DFT results

According to r2SCAN meta-GGA, an O atom (bonded to 2 In and 1 Ga; 2.82 Å from the defect) at an O vacancy holding two H (charge +2; as one H on metal and a hydroxyl; the missing O was bonded to 3 In and 1 Zn; nearest metals In at 1.8 Å, Zn at 2.0 Å, In at 2.4 Å, In at 2.6 Å and Ga at 3.5 Å) in amorphous InGaZnO4 (a-InGaZnO4) (remark: not checked against measurements; a learned potential made the glass; includes a lasting rearrangement of the glass; without the cell's charged background, about 0.2 eV higher per unit of positive charge; with the core hole its sign may differ) has an initial-state contribution to the O 1s binding energy shift from the average over O atoms in the defect-free film of 0.00 eV and an initial-state ΔBE(O 1s) vs. the same atom without the defect of 0.15 eV.